With MACE-MPA-0 (machine-learned potential), we obtain for YNb2Ru3 (P4/mmm) a cell volume per atom of 17.6 Å³ per atom.